First-principles data

PBEsol run on mercury magnesium sulfide (HgMgS2) (No. 156) finished: heat of formation = -0.79 eV/atom